Simulation summary

According to r2SCAN meta-GGA, a neutral Pt vacancy defect (VPt) (next to 4 Cr and 8 Pt) in YCrPt6 [P4/mmm] (pure-element reservoirs, 32-atom supercell) has a formation energy of 1.83 eV. At the r2SCAN meta-GGA level, a neutral Ru vacancy defect (VRu) in NbMo2RuN4 [P3m1] (pure-element reservoirs, 32-atom supercell) shows a formation energy of -2.13 eV. According to MACE-MPA-0 (machine-learned potential), a neutral Co vacancy defect (VCo) (next to 6 Co, 2 Ru and 4 Ta) in Ta2Ru3Co3 [P4mm] (pure-element reservoirs, 32-atom supercell) has a formation energy of 1.96 eV. At the r2SCAN+SOC level, a neutral Ir vacancy defect (VIr) (8-fold site) in Y5Ir4In [P4/mmm] (pure-element reservoirs, 40-atom supercell) (remark: doubtful: it includes the strain energy of another functional's geometry) shows a formation energy of 1.29 eV.